Formula  Symmetry  Case  Functional  Remark  Result
ordered Cr2Ga0.5In0.5C  P-6m2, hexagonal  -  PET-OMat-S (machine-learned potential)  -  volume 12 Å³/atom
barium titanium tin oxide Ba2TiSnO6  Fm-3m, cubic  -  LDA  -  computed smallest direct gap 3.240 eV
PbSiCSn  P3m1, trigonal  -  rev-vdW-DF2  -  density of states within about 0.2 eV of the Fermi level 0.310 states/eV per atom
Sr2PdTeO6  I4/m, tetragonal  cell parameters taken from Sr2NiTeO6  WC  -  density of states within about 0.2 eV of the Fermi level 0.220 states/eV per atom
GaAlO3  P21  +1.5% uniaxial strain along [100], other dimensions held  PBE  doubtful  hole mass (harmonic mean over directions) 4.059 m_e
rubidium lanthanum sulfide RbLaS2  R-3m, rhombohedral  -1.6% uniaxial strain parallel to [0001]  PBEsol  -  mean electron effective mass 0.64 m_e
Li2BiSbS4  Pmma, orthorhombic  -  r²SCAN  -  formation energy -0.8 eV/atom
ordered ZnTe0.75S0.25  Cm, monoclinic  -  AM05  -  mean electron effective mass 0.12 m_e